Calculated properties

initially bare Mo(110), then modified (added Br: 1.2 per nm²), recoil ejection of MoBr from the surface, kick along the outward normal to the group MoBr as a whole with ligands that it shared with its neighbours, which has 10 Mo-Mo and 2 Br-Mo bonds to the surface and whose Mo lies 2.09 Å below the highest atom, 0.84 nm² cell at 0 K, one trajectory after a recoil of 9.467 eV; r²SCAN molecular dynamics; instantaneous restoring force experienced by the MoBr moiety at time 16.59 fs 3.03 eV/Å; instantaneous restoring force experienced by the MoBr moiety at time 34.85 fs 3.11 eV/Å; instantaneous restoring force experienced by the MoBr moiety at time 54.97 fs 2.82 eV/Å; instantaneous restoring force experienced by the MoBr moiety at time 77.32 fs 2.31 eV/Å; instantaneous restoring force experienced by the MoBr moiety at time 101.84 fs 2.22 eV/Å; instantaneous restoring force experienced by the MoBr moiety at time 132.19 fs 1.95 eV/Å